DFT-r2SCAN gives an In atom (bonded to 6 O at 2.11 to 2.33 Å) in amorphous In-Ga-Zn oxide (In:Ga:Zn = 3:1:1) (defect-free, quenched sample 1) (remark: such values missed their lab check, which had only other elements; a learned potential made the glass) a ¹¹⁵In NQCC (C_Q) of -193 MHz and an electric-field-gradient (EFG) asymmetry η of 0.37. rev-vdW-DF2 gives HCN adsorbed on Ni/Si-terminated NiSi(010) (axes b < a < c) a minimum adsorbate–surface C–Si distance of 1.94 angstrom, a minimum adsorbate–surface N–Si distance of 1.76 angstrom, a r(C–H) within the adsorbate of 1.10 angstrom and a r(C–N) within the adsorbate of 1.28 angstrom.